orthorhombic hafnium dioxide (HfO$_{2}$) (Pca2$_{1}$, No. 29), complex of Si at the Hf position and a vacancy on the O sublattice, charge -1, spin 1/2, on the O site with 3 Hf at a mean 2.10 Å, about C1 symmetry, nucleus: O with 1 Si at 1.74 Å and 2 Hf at 2.07 to 2.20 Å, 1.74 Å from the atom with the most spin / HSE06 hybrid DFT (remark: the electron may be partly the host's own) / oxygen-17 hyperfine interaction tensor eigenvalue closest to zero: -2.00 MHz / ¹⁷O principal hyperfine coupling constant (middle by magnitude): -2.72 MHz / ¹⁷O HFC principal value A$_{ii}$ (greatest in magnitude): -15.5 MHz / core contribution to the ¹⁷O Fermi contact term: 3.01 MHz
baddeleyite (zirconium oxide), complex of Al at the Zr position and F in an interstitial position, charge -1, spin 1/2, about C1 symmetry, nucleus: O with 1 O at 2.07 Å and 3 Zr at 2.21 to 2.26 Å, part of the defect and with the most spin / HSE06 hybrid DFT (remark: this charge is never the stable one) / oxygen-17 hyperfine interaction tensor eigenvalue closest to zero: 42.9 MHz / ¹⁷O principal hyperfine coupling constant (middle by magnitude): 43.5 MHz / ¹⁷O HFC principal value A$_{ii}$ (greatest in magnitude): -255 MHz / core contribution to the ¹⁷O Fermi contact term: 86.7 MHz
cubic Y2O3 (Ia-3), Sn on Y's site, charge -2, spin 1/2, on the Y site with 6 O at a mean 2.28 Å, about C3 symmetry, nucleus: O with 4 Y at 2.26 to 2.32 Å, 4.64 Å from the atom with the most spin, mean of 3 alike / HSE06 hybrid DFT (remark: this charge is never the stable one) / oxygen-17 hyperfine interaction tensor eigenvalue closest to zero: -0.65 MHz / ¹⁷O principal hyperfine coupling constant (middle by magnitude): -0.68 MHz / ¹⁷O HFC principal value A$_{ii}$ (greatest in magnitude): -1.28 MHz / core contribution to the ¹⁷O Fermi contact term: 0.08 MHz
A-lanthanum(III) oxide, complex of Si at the La position and Zr at the La position, charge +1, spin 1/2, about Cs symmetry, nucleus: O with 1 Si at 1.65 Å, 1 Zr at 2.45 Å and 2 La at 2.62 Å, 2.45 Å from the atom with the most spin / HSE06 hybrid DFT (remark: this charge is never the stable one) / oxygen-17 hyperfine interaction tensor eigenvalue closest to zero: -15.9 MHz / ¹⁷O principal hyperfine coupling constant (middle by magnitude): -16.0 MHz / ¹⁷O HFC principal value A$_{ii}$ (greatest in magnitude): -19.2 MHz / core contribution to the ¹⁷O Fermi contact term: 0.08 MHz